DFT results

rev-vdW-DF2 run on Mo2TiS6 [P-31m], same cell size and shape as TiSn2S6 finished: net magnetization = 0.12 μB/atom
r²SCAN run on Y2C3N6 [C2/m], +1.2% biaxial strain in the (001) plane finished: volume per atom = 13.0 Å^3/atom
PBEsol run on Al2LuLaO6 [P-3m1], at 10 GPa finished: volume per atom = 11.7 Å^3/atom
LDA run on As2Se3 [C2/m], at 1.5 GPa finished: effective mass of electrons = 0.12 mₑ [observed: As2Se3 (phase not stated) at ambient pressure: electron mass = 0.36 m_e]
rev-vdW-DF2 run on FeMn [P-6m2], P-6m2 site ordering, fraction of unlike pairs = 64% (remark: doubtful: it includes the strain energy of another functional's geometry) finished: E − E(P-3m1 ordering) = 433.5 meV/atom
r²SCAN+rVV10 run on CSe2 [Pbcn], at 2 GPa (remark: doubtful: it includes the strain energy of another functional's geometry) finished: enthalpy difference with respect to the P42/mnm structure = -17.96 meV/atom
PBEsol run on WCuPb2O6 [C2/m] finished: DOS near EF (about ±0.2 eV) = 0.195 states/eV per atom, spin polarization near the Fermi level = -96.24 %, highest spin magnetic moment among all atomic sites = 0.617 Bohr magnetons
r²SCAN+SOC run on FeNi3 [I4/mmm] finished: net magnetization = 1.24 μB/atom [observed: Fe0.25Ni0.75 (Pm-3m): saturation moment per atom = 1.22 μB (single crystal, 300 K, atomically ordered, volume magnetization)]
PBEsol run on La2Si2O7 [C2/m] finished: effective mass of electrons = 0.64 mₑ
HSE06+BSE run on AlLiO2 [I-42d], I-4 site ordering finished: refractive index at 589 nm including excitonic effects = 1.727 [observed: AlLiO2 (phase not stated): refractive index = 1.624 (at 589 nm, in the basal plane)]
PBEsol run on InRh7 [Fm-3m] finished: lowest ω_opt(Γ) (< 0 if imaginary) = 101.3 cm-1
HSE06 run on Cu2Rh5 [Immm], uniaxially strained by -2.4% along [001] finished: theoretical energy band gap = 0.00 eV
PBEsol run on keatite (SiO2), under +2.4% shear between [001] and [110] (remark: doubtful) finished: harmonic average of the effective mass of holes over crystal directions = 3.352 mₑ
PET-OMAD-S (machine-learned potential) run on HgZnTe2 [P63mc] finished: volume per atom = 31.2 Å^3/atom
optB88-vdW run on NiPdFeCo [P2/m] (remark: doubtful: it includes the strain energy of another functional's geometry) finished: ΔEf = 0.05 eV atom⁻¹
HSE06+BSE run on akimotoite (MgSiO3) [R-3] finished: power reflection coefficient at 589 nm = 8.019 %, refractive index at 589 nm = 1.790, refractive index at 193 nm = 2.055, k at 193 nm = 0.000 [observed: MgSiO3 (clinoenstatite, P21/c): refractive index = 1.654 (at 589 nm)]
HSE06 run on GaAlSc2N4 [Pm], at 10 GPa finished: theoretical lowest direct band-gap energy E_dir = 2.913 eV
B3LYP run on Kr [Fm-3m] finished: theoretical lowest direct band-gap energy E_dir = 8.814 eV [observed: Kr (solid, Fm-3m): band gap = 11.7 eV (from Wannier series limit, n=2 and 3 lines, optical exciton series)]
r²SCAN run on PtZrMg [P-62m] (remark: without LO-TO splitting) finished: highest Γ-point phonon frequency = 342 cm-1
TASK run on Cd2UO5 [C2/c], biaxial ε∥ = +3%, (001) plane finished: harmonic average of the effective mass of holes over crystal directions = 2.036 mₑ
r²SCAN+D3(BJ) run on C18H10Cl2O2S2 [P-1], at 4 GPa finished: d_max from O to its first coordination shell = 1.224 Å, relative volume change = -14.93 %
LDA run on HfMgN2 [P3m1] finished: theoretical energy band gap = 2.32 eV
PBEsol+DMFT run on Ga2NbZr3C2 [P-3m1] finished: maximum long-time d-shell magnetic moment in the paramagnetic phase = 0.048 Bohr magnetons, highest instantaneous on-site magnetic moment of the d electrons = 1.696 Bohr magnetons, quasiparticle mass enhancement = 1.030
r²SCAN run on Sn3AuPd12 [P4/mmm], uniaxially strained by +2% along [001] finished: cell parameter a = 3.974 Å, unit-cell edge length c = 16.24 Å, crystal density = 11.85 g cm⁻³, nearest-neighbor distance averaged over all atoms = 2.804 Å, min. Pd–1NN distance = 2.794 Å, d_max from Pd to its first coordination shell = 2.877 Å